Computed values

Crystal	Space group	Functional	Crystallographic density D_x [g/cm³]
trigonal zinc rhodium fluoride ZnRhF6	P-31c	r2SCAN	4.87